Crystal; Symmetry; Functional; Volume [Å³/atom]
YLuCo2C2; Fmmm; BEEF-vdW; 14.8
CsRbCaClI3; Imm2; r²SCAN-L; 44.2